## ZnCuLi6 (space group No. 187)
r2SCAN results
mean density of states in a window of roughly ±0.2 eV centred on E_F: 0.372 states/eV per atom

## FeRuCS, atomically thin sheet
PBEsol results
mean density of states in a window of roughly ±0.2 eV centred on E_F: 0.910 states/eV per atom
spin polarization near E_F: -14.66 %
highest spin moment of any atom: 0.612 Bohr magnetons

## MnP-type PtGe (space group Pnma)
optB88-vdW results
mean density of states in a window of roughly ±0.2 eV centred on E_F: 0.256 states/eV per atom

## GaNi2As (space group No. 26)
vdW-DF-C09 results
mean density of states in a window of roughly ±0.2 eV centred on E_F: 0.379 states/eV per atom

## MoReS4, sheet
rSCAN results
mean density of states in a window of roughly ±0.2 eV centred on E_F: 0.532 states/eV per atom

## HfTa2Nb2C5 (space group R-3m), -3% biaxial strain in the (0001) plane
PBE results
mean density of states in a window of roughly ±0.2 eV centred on E_F: 0.303 states/eV per atom
E_strain: 41.01 meV/atom
mean in-plane stress σ_∥ (positive = tensile): -19.31 GPa

## MoHfN2 (space group No. 164), -2% biaxial strain in the (11-20) plane
PBE results
mean density of states in a window of roughly ±0.2 eV centred on E_F: 0.303 states/eV per atom
E_strain: 18.14 meV/atom
mean in-plane stress σ_∥ (positive = tensile): -13.32 GPa

## FeCo3 (space group No. 221), on the lattice of Pt3Fe
PW91 results
remark: doubtful: the average over energy may be far from the value at the Fermi level itself, and can even change the other way
mean density of states in a window of roughly ±0.2 eV centred on E_F: 1.341 states/eV per atom